Computed values

r2SCAN-D4/SMD//B3LYP-D4 run on Si-H oxidation in Si(SiH₃)(OH)₂-H by H₂O₂ with NH₃ in water (Si cluster model), microsolvated by 3 additional waters, 1 M etchant with its components preassociated, oxidation via a stepwise route (remark: this method missed its lab check) finished: G_rel of the reactant complex (RC) at 25 °C, with the infinitely separated reactants set to zero = 12.0 kJ mol⁻¹, free energy of the Si–O bond-forming transition state TS1 relative to the isolated reactants at 25 °C = 41.6 kJ mol⁻¹, free energy of the adduct intermediate relative to the isolated reactants at 25 °C = 18.8 kJ mol⁻¹, ΔG(25 °C) for separated reactants → TS2 (Si–H and O–O cleavage with H–O formation and H transfer) = 23.1 kJ mol⁻¹, ΔGPC relative to isolated reactants (T = 25 °C) = -434.3 kJ mol⁻¹